Simulation summary

* ScAlN2 in P4/mmm, -2% biaxial strain in the (001) plane: DFT-PBE strain normal to the (001) plane 1.486 %
* Cd3Zn3SSe5 in P3m1: MACE-MPA-0+D3(BJ) (machine-learned potential) bulk modulus 56 GPa